First-principles data

Crystal, Symmetry, System, Functional, Remark, Result
"SiCl4 adsorbed on fluorinated monoclinic HfO2(001), with 7.6 bridging F per nm²", -, "coverage 0.95 per nm², intact", ωB97M-V//r2SCAN+rVV10, "not checked against measurements; one of several forms of this termination; the surface is metastable, as it has a lower form; at best metastable, as a reacted form is lower in r2SCAN+rVV10", "adsorption energy, defined as E(adsorbate/surface) − E(surface) − E(free adsorbate) -0.61 eV"
Σ83 (119)[1-10] symmetric tilt grain boundary in rock-salt MgO, -, -, HSE06, not checked against measurements, EGB 1.968 J m-2
"BO* + * → B* + O* on Co/Si-terminated CoSi(100), with * a surface site", -, -, rev-vdW-DF2, not checked against measurements, reaction energy with each species adsorbed separately 1.37 eV
free-standing slab model of the anatase (I41/amd) TiO₂ (101) surface containing 4 cation layers, -, "2×1 cell, with 2 H2O taken up on each face per 39 Å² cell", r2SCAN+rVV10, not checked against measurements, "avg. bond length (cation layer no. 1 from the surface, top/bottom avg.) 1.939 Å; avg. bond length (cation layer no. 2 from the surface, top/bottom avg.) 1.944 Å"
splitting of Ti(NH)Cl₄* into TiCl₄* + NH* on the mixed nitrogen/titanium-terminated TiN(100) surface, -, -, r2SCAN+rVV10//rev-vdW-DF2, "the same calculation in rev-vdW-DF2 missed its lab check; the barrier may be too low, as DFT didn't follow the whole path", reaction barrier measured from the adsorbed reactant 2.13 eV
tetragonal (P42/nmc) HfO2 with Si on 6.25% of the cation sites and uncompensated vacancies on 3.12% of the O sites, -, "stress-free, one quasi-random Hf30Si2O62 cell", LDA, "the same calculation in r2SCAN+rVV10 missed its lab check; the tetragonal cell is distorted, and is tetragonal only on average; the cell is held, and may deform if free; functionals disagree widely", one third of the trace of the static dielectric tensor at fixed strain 41.9; lowest eigenvalue of the clamped static dielectric tensor 20.5; intermediate principal clamped static permittivity ε^S 46.9; highest principal static k value at fixed strain 58.4
zincblende gallium(III) arsenide, -, "interstitial H (Hᵢ), charge 0, spin 1/2, about C3v symmetry, nucleus: Ga with 1 H at 1.68 Å and 3 As at 2.43 Å, 3.39 Å from the atom with the most spin", HSE06, this charge is never the stable one, Voronoi atomic spin population ρ 0.138 electrons; integrated s spin density inside the atomic PAW sphere 0.066 electrons; spin-up minus spin-down p occupation in the atom's PAW sphere 0.151 electrons; d-projected spin magnetization within the atom's PAW sphere 0.004 electrons
gas-phase oxidative addition MoCp(CO)(NO) + CH3OH → MoH(CH3O)Cp(CO)(NO), -, -, r2SCAN-D4//ωB97X-D3(BJ) (ωB97X-V for some structures), the same calculation in ωB97M-V missed its lab check on activation energies, enthalpy barrier at 298 K with respect to the free reactants on the singlet potential energy surface -35.7 kJ/mol
the reaction CH4* → CH3* + H* on Si-terminated NbSi2(10-12), -, -, harmonic transition-state theory on RPBE//rev-vdW-DF2, the surface itself rearranges, "base-10 logarithm of the forward reaction rate constant in s⁻¹ at 200 °C -3.4; base-10 logarithm of the forward reaction rate constant in s⁻¹ at 300 °C -1.1; base-10 logarithm of the forward reaction rate constant in s⁻¹ at 400 °C 0.6; 300 °C reverse rate constant per site at unit coverages, log10(k/s⁻¹) 1.2; log10 of the reaction probability per incident gas molecule at 300 °C -14.2"
Heusler Pd₂ScAl, -, -, r2SCAN, not checked against measurements; the lattice has imaginary phonons at 295 K in one or more functionals, "specific Sharvin conductance, (001) plane 0.681 ×10¹⁵ S/m²; specific Sharvin conductance, (110) plane 0.784 ×10¹⁵ S/m²; specific Sharvin conductance, (111) plane 0.852 ×10¹⁵ S/m²; orientation-averaged ballistic conductance per unit area 0.779 ×10¹⁵ S/m²"
bare Cu(111) slab, -, "surface Cu atom (bonded to 9 Cu, and to 3 O and Ru of the adsorbate; 0.2 Å below the adsorbate-free surface's top heavy atom) beside intact adsorbed RuO4, coverage 1.14 per nm²", PBEsol ΔSCF on r2SCAN+rVV10 geometries, "its lab check passed, but had no case like this", "EB(Cu 2p3/2) (EF = 0, calibrated to one experimental line) 932.47 eV; Cu 2p3/2 core-level shift with respect to the substrate line -0.34 eV"
orthorhombic hafnium monosilicide, No. 62, 0.2 at.% excess Hf, PBEsol + transition-state theory with r2SCAN vibrations, the same calculation in r2SCAN missed its lab check on diffusion in compounds; a lower path may exist, activation energy for net-transport (not tracer) diffusion of Hf along the b axis at 300 °C 1.89 eV; log10 of the mass-transport (non-tracer) diffusion coefficient of Hf along the b axis in cm²/s at 100 °C -30.9; log10 of the mass-transport (non-tracer) diffusion coefficient of Hf along the b axis in cm²/s at 300 °C -22.0; log10 of the mass-transport (non-tracer) diffusion coefficient of Hf along the b axis in cm²/s at 400 °C -19.5
"In-substituted Si₃Ge (P-4m2, 12.5% of the Ge sublattice, dopant concentration 1.5×10²¹ cm⁻³)", -, "ordered alloy, periodic array of neutral dopants, at the undoped r2SCAN lattice, no spin-orbit coupling", TASK on r2SCAN geometries, the same calculation in HSE06 missed its lab check, "calculated Eg(charged) − Eg(neutral) for the undoped host with as many holes in jellium 0.034 eV; conductivity effective mass of the undoped host with an equal hole concentration in jellium 0.345 m_0; unscreened ħω_p (undoped host, same hole concentration in jellium) 2.45 eV"
"SiH2(NHtBu)2 adsorbed on Ge(100)-(2×1), with one Cl on each dimer atom", -, "coverage 0.39 per nm², intact", r2SCAN+rVV10, not checked against measurements, "adsorption energy, defined as E(adsorbate/surface) − E(surface) − E(free adsorbate) -0.49 eV"
splitting of Al(CH₂CHCH₂)I* into AlI* + CH₂CHCH₂* on the mixed aluminum/cobalt-terminated CoAl(110) surface, -, -, RPBE//rev-vdW-DF2, an earlier saddle may be higher, reaction barrier measured from the adsorbed reactant 0.08 eV
an isolated pair of neutral Be and V atoms, -, "lowest electronic state found, relative to the separate atoms", scalar-relativistic CCSD(T), not checked against measurements, energy relative to the separated atoms at R = 1.4 Å 4.724 eV; energy relative to the separated atoms at R = 1.5 Å 3.345 eV; energy relative to the separated atoms at R = 1.6 Å 2.260 eV; energy relative to the separated atoms at R = 1.8 Å 0.754 eV; energy relative to the separated atoms at R = 2 Å -0.106 eV
"silicon (100) surface, 2×1 dimer reconstruction, with one hydrogen atom on each dimer atom", -, "reaction Si-H* + HfCl4 → Si-Cl* + HfHCl3, 1.18 nm² cell", ωB97M-V//r2SCAN+rVV10, r2SCAN+rVV10 missed its lab check on barriers, activation energy from the adsorbed state 1.27 eV; ETS relative to the separated reactants 0.69 eV
hexagonal LuPtP, No. 187, r2SCAN structure, PBEsol, the lattice has imaginary phonons at 295 K in one or more functionals, "specific Sharvin conductance, (0001) plane 0.493 ×10¹⁵ S/m²; specific Sharvin conductance, (101̄0) plane 0.425 ×10¹⁵ S/m²; specific Sharvin conductance, (112̄0) plane 0.423 ×10¹⁵ S/m²; specific Sharvin conductance, (101̄1) plane 0.506 ×10¹⁵ S/m²"
Cl-for-O substitution in a metal-insulator-metal structure of orthorhombic Hf₀.₅Zr₀.₅O₂ with TiN(111) contacts, -, "1.6 Å from the electrode's outer plane at interface 1, at a site bonded to 3 Ti + 1 Zr, 6.3×10¹³ per cm²", HSE06, one site in one model; the defect moves or rebonds away from this site; the oxide holds a little charge at the Fermi level; run without spin; only its sign was checked against measurements, shift of the metal/oxide barrier for electrons (positive toward higher effective work function) -0.02 eV
a-InGaZnO (In:Ga:Zn = 2:1:1), -, "12 non-hydroxyl O atoms (those within 4 Å of the defect) at interstitial H (charge +1; as a hydroxyl; nearest metals In at 2.6 Å, In at 2.7 Å, In at 2.7 Å, Zn at 2.8 Å and Ga at 3.2 Å)", r2SCAN, "not checked against measurements; a learned potential made the glass; without the cell's charged background, about 0.2 eV higher per unit of positive charge", "average O 1s XPS binding-energy shift (initial-state approximation, referenced to the same atoms without the defect) 0.17 eV"
gaseous CoOI2⁺, -, "rearranged, cation of: diiodooxocobalt", ωB97M-V//ωB97X-D3(BJ), -, spin multiplicity of the lowest electronic state 5
Ru–O bond scission of RuO* to Ru* + O* over the Al termination of RuAl(100), -, -, rev-vdW-DF2, this method puts whole depositions too far uphill, reaction energy with each species adsorbed separately -0.44 eV
gas-phase dissociation AlCl(SMe) → AlCl + SMe, -, -, r2SCAN-D4//ωB97X-D3(BJ), not checked against measurements, ΔE_diss(0 K) 2.03 eV
a-InGaZnO₄ with 6.9 surface OH sites per nm², -, "band of the Ga-O stretch of OH bonded to Ga (the higher in wavenumber of 2 such; one mode per cell), 1.2 nm² cell", r2SCAN+rVV10, "not checked against measurements; one small patch, and a learned potential made the glass", infrared intensity per cell for polarization perpendicular to the surface 23 km/mol